At the DFT-r2SCAN level, Na3NiF6 (P21/c) shows a K0 of 55 GPa.
According to DFT-r2SCAN, tetragonal NaLi2PS4 (I-42m) has a K0 of 31 GPa.